First-principles data

compound  symmetry  method  remark  mixing enthalpy with respect to P42/mnm AlN and P42/mnm ScN [meV/atom]
AlScN2  Cmmm, No. 65  DFT (r2SCAN)  doubtful: the cell and its end members may not have kept one structure  87.83